Computed values

| compound | space group | method | mean Pt-site bond distance (CN = 10) [angstrom] |
|---|---|---|---|
| Pt2GeSi | P21/m | PBEsol | 2.706 |